Calculated properties

Mo3Se8Ta in No. 6, As-for-Se substitution (site 7 of 8), 6.25% As by vdW-DF3-opt1 (remark: doubtful: the average over energy may be far from the value at the Fermi level itself, and can even change the other way) => density of states within about 0.4 eV of the Fermi level 0.375 states/eV per atom
Ag2PtY in No. 139 by BEEF-vdW => density of states within about 0.4 eV of the Fermi level 0.304 states/eV per atom